Cu2GeS3 (space group Imm2), N-on-S substitution (next to 3 Cu and 1 Ge), 1 in 15 by DFT (r2SCAN) => substitutional energy 1.90 eV
(110)-oriented GaTaO4 surface (space group C2/m), 3.6 Å film by hybrid DFT (HSE06) => computed lowest direct bandgap 5.492 eV
Sc3RhAu2 (space group P4/mmm) by DFT-PBEsol => enthalpy of formation -0.87 eV atom⁻¹
MgLaRu2Ge2 (space group P4mm), Ag-on-Ru substitution, 1 in 8 by BEEF-vdW (remark: doubtful: it includes the strain energy of another functional's geometry) => substitutional energy 1.55 eV
InGaTe (space group P3m1) by hybrid DFT (HSE06) (remark: doubtful: it includes the strain energy of another functional's geometry) => enthalpy of formation -0.18 eV atom⁻¹
Hf5Ge3 (space group P63/mcm), Co-on-Ge substitution, 1 in 12 by DFT-PBEsol (remark: doubtful) => substitutional energy 1.68 eV
Ta2NbMo5 (space group I4/mmm) by DFT-PBEsol => average volume per atom 16.1 Å³/atom
Ca2Ti2SO5 (space group Fmm2) by evGW0@r2SCAN => computed bandgap 5.07 eV
SrPb3Te4 (space group Cmmm), neutral vacancy on the Sr sublattice, 32-atom cell, from the pure elements by hybrid DFT (HSE06) (remark: doubtful: it includes the strain energy of another functional's geometry) => E_f 5.78 eV
(100)-oriented BaRuZnP surface (space group P4/nmm), 5.9 Å film by r2SCAN+SOC => N(E) within ~0.2 eV of E_F 0.612 states/eV per atom
W2ReS3Se3 (space group Cm), sheet, 1 layer by HSE06+D3(BJ) (remark: doubtful) => work function 3.66 eV
(010)-oriented ordered In0.6Al0.4P0.2Sb0.8 surface (space group Cm), 8.8 Å film by MS-PBEl => computed lowest direct bandgap 1.113 eV
Mg3CdO4 (space group Pmn21), Sb substituting for Mg (site 1 of 2), 1 in 12 by rSCAN (remark: doubtful: it includes the strain energy of another functional's geometry) => substitutional energy 5.82 eV
Li2BaSiTe4 (space group I-42m) by DFT (r2SCAN) => unit cell dimension a 7.564 Å, unit-cell edge length c 8.921 Å
CaYAgS3 (space group C2/m), Cl-on-S substitution (next to 4 Ag and 2 Y), 1 in 18 by DFT (r2SCAN) => unit cell dimension a 17.16 Å, b-axis lattice constant 3.874 Å, unit-cell edge length c 8.235 Å, average distance from the dopant site to its 6 nearest neighbors 2.947 Å, atomic volume change ΔΩ/Ω_0 0.231 %
Nb3Au2 (space group I4/mmm), Si-on-Nb substitution (next to 5 Au and 9 Nb), 3.7% Si by DFT (r2SCAN) => N(E) within ~0.4 eV of E_F 0.609 states/eV per atom